Task: estimate the RPBE result for Cl at the Σ11 (332)[1-10] symmetric tilt grain boundary in fcc Cu (0.83 solute atoms per nm²) (remark: the same calculation in r2SCAN missed its lab check).
Answer: segregation energy at the most favorable segregation site, referenced to the lowest-energy bulk Cu site (negative means segregation is favorable) -0.82 eV

Task: estimate the RPBE result for O atom migration along the coincidence-matched Cu(111)/TiN(111) heterointerface with N-terminated TiN (matched at 4:3 surface cells, rotated by 30°, TiN strained by -2.4% and -2.4%) (remark: the same calculation in r2SCAN missed its lab check; an idealized interface).
Answer: segregation energy, E_seg, with respect to the most stable bulk site in Cu (negative for attraction) -0.47 eV